[PBEsol] InGaS2Se(0 1 0) slab (Cm), 5.7 Å film: electron affinity (EA) = 4.16 eV
[HSE06] Pt2Ni8Ga(1 1 0) slab (C2/m), 3.5 Å film: calculated band gap E_g = 0.00 eV
[LDA] In4PAs2Sb (I-42m) (remark: doubtful: it includes the strain energy of another functional's geometry): formation energy per atom = -0.17 eV/atom
[rev-vdW-DF2] In4AlGaTe2Se4 (Cm) (remark: doubtful: the gap is so narrow that the bands may be inverted): electron band mass = 0.07 m_e